r2SCAN meta-GGA predicts that PdNi2Se4 (space group P-1) has a width of hyperbolic range of 0.00 eV and a mean interband ε2 from 800 to 2500 nm of 38.
r2SCAN meta-GGA gives SnZr4Si (space group P4/mcc) a volume of 21 Å³ per atom.
r2SCAN meta-GGA predicts that AlNi9Sc2 (space group P4/mmm) has a nearest neighbours (Ni–Al) of 2.47 Å, a nearest neighbours (Ni–Ni) of 2.47 Å and a nearest neighbours (Sc–Ni) of 2.57 Å.
r2SCAN+U predicts that MoPmBa2O6 (space group C2/m) has an electron density of states mass of 1.8 m_e, an effective density of conduction states at 300 K of 6.3e+19 per cm³, a distance to the next conduction band of its spin of 0.18 eV, a hole mass of 4.9 m_e, a hole density of states mass of 9.9 m_e and an effective density of valence states at 300 K of 7.9e+20 per cm³.